Within PBEsol on rescaled r2SCAN geometries, a freestanding [0001]-oriented nanowire, 0.58 nm in diameter, of hexagonal Ti in P6$_3$/mmc (7 atoms/cell) (remark: not checked against measurements; partly reconstructed from the ideal cut) is found to have an E − E$_{bulk}$ per atom at 0 K of 1.737 eV/atom and an effective surface energy γ$_{eff}$ at 0 K (excess energy per nominal area) of 2.37 J/m2. Within r2SCAN meta-GGA, a self-supporting film (orientation (100), thickness 1.03 nm) of cubic OsSi in Pm-3m (7 atomic planes thick, silicon outermost on each side) (remark: not checked against measurements; magnetic here, unlike the bulk, perhaps spuriously) is found to have an energy per atom relative to the bulk crystal at 0 K (excess atoms referenced to diamond-structure Si) of 0.358 eV/atom and an E$_{excess}$/A$_{nominal}$ at 0 K (surplus atoms vs. diamond Si) of 2.33 J/m2. A self-supporting film (orientation (010), thickness 3.16 nm) of orthorhombic HfSi$_2$ in Cmcm (slab of 21 atomic layers cleaved to leave Si 2.10 Å above the underlying Hf plane on each face) was studied in RPBE on rescaled r2SCAN geometries (remark: not checked against measurements), where its energy per atom relative to the bulk crystal at 0 K (excess atoms referenced to diamond-structure Si) equals 0.105 eV/atom and its E$_{excess}$/A$_{nominal}$ at 0 K (surplus atoms vs. diamond Si) equals 1.61 J/m2. Within RPBE on rescaled r2SCAN geometries, a freestanding [2-1-10]-oriented nanowire, 0.49 nm in diameter, of trigonal Al$_3$Pt$_2$ in P-3m1 (5-atom Al$_3$Pt$_2$ repeat unit) (remark: not checked against measurements; partly reconstructed from the ideal cut) is found to have an E − E$_{bulk}$ per atom at 0 K of 1.208 eV/atom and an effective surface energy γ$_{eff}$ at 0 K (excess energy per nominal area) of 1.45 J/m2.